Simulation summary

We ran HISS on a (112̄0) slab of Zr₃NbC₂N₂ (P6̄m2, No. 187) (4.8 Å film) and found that its WF is 3.47 eV.
We ran DFT-HSE06 on a neutral Va_Pd center in Pd₆BiO₈ (Fm3̄m, No. 225) (30-atom cell, from the pure elements) (remark: doubtful: it includes the strain energy of another functional's geometry) and found that its E_form is 1.76 eV.
We ran DFT-PBEsol on a (101) slab of Rh₂Pt₃ (I4/mmm, No. 139) (8.1 Å film) and found that its WF is 5.15 eV.
When a Ni_Pt center in FePtPdCu (I4̄m2, No. 119) (1 in 8) is calculated with DFT-r2SCAN, the near-Fermi-level density of states (DOS, window half-width ≈ 0.4 eV) is 0.409 states/eV per atom, the spin polarisation of the electronic states near the Fermi level is -40.52 %, the M_tot per cell is 32.17 μ_B and the largest local magnetic moment (spin contribution) is 3.454 μ_B.
When a neutral La vacancy in LaRhGa (P4/nmm) (24-atom cell, from the pure elements) is calculated with r2SCAN+D3(BJ)-ATM, the E_form is 3.08 eV.
When a (112̄0) slab of BaMgBiH (P3m1, No. 156) (4.8 Å film) is calculated with PET-OMAD-S (machine-learned potential), the surface energy is 0.58 J m⁻².
We ran WC on NbW3Rh4Ni8 (I4/mmm) (remark: doubtful: it includes the strain energy of another functional's geometry) and found that its energy of mixing ΔE_mix (reference states: WRhNi₂ and NbRhNi₂, both in space group P4/mmm) is 2.886 meV atom⁻¹.
We ran DFT-PBEsol on a Ni_Cu center (6-fold site) in Co₃Cu₃S₈ (R3̄m, No. 166) (1 in 6) and found that its near-Fermi-level density of states (DOS, window half-width ≈ 0.4 eV) is 0.518 states/eV per atom.